the reaction N2H4* → NH2NH* + H* on Ru(10-15) precovered with 1.8 PhEt per nm², 1.69 nm² cell, PhEt: ethylbenzene
functional: rev-vdW-DF2
remark: this method missed its lab check on clean surfaces' barriers; the clean surface's cell may differ in width
transition-state energy relative to that on the clean surface, both referenced to the gas phase: 0.56 eV

H abstraction from CH3OH* forming CH3O* and H* on Mo(110) functionalized with 2.3 acac per nm², 1.75 nm² cell, acac: acetylacetonate
functional: RPBE//rev-vdW-DF2
remark: the layer has a lower arrangement that the search missed; the barrier may be too high, as the path starts above the reactants' lowest state; the clean surface's cell may differ in width
transition-state energy relative to that on the clean surface, both referenced to the gas phase: 0.48 eV